DFT results

Compound; Space group; Method; C11 [GPa]; C12 [GPa]; C13 [GPa]; C33 [GPa]; C44 [GPa]; C66 [GPa]
Ir2PdRh3; P4/mmm, No. 123; DFT (r2SCAN); 527; 146; 202; 424; 169; 129